crystal, system, theory, remark, result
orthorhombic Hf0.5Zr0.5O2(100)/amorphous Al2O3 stack, Al atom (bonded to 6 O at 1.92 to 2.01 Å; 1.0 Å into the amorphous Al2O3 from the interface) in a stack, PBEsol ΔSCF on HSE06 geometries, atoms' shifts narrowly missed their lab check; one small model of the interface; the alloy is an ordered stand-in; the frozen core made Al's shifts 12% off in test molecules, Al 2p core-level shift with respect to the mean binding energy in the a-Al2O3 interior 0.18 eV; initial-state Al 2p core-level shift with respect to the average line position inside the a-Al2O3 0.46 eV; electronic relaxation contribution to the Al 2p BE shift from the average over interior aluminum atoms of the amorphous Al2O3 -0.28 eV
C–C bond scission (C2* → 2 C*) on the Co–Si-terminated (100) surface of CoSi, -, RPBE//rev-vdW-DF2, the surface itself rearranges, activation energy from the adsorbed reactant 2.48 eV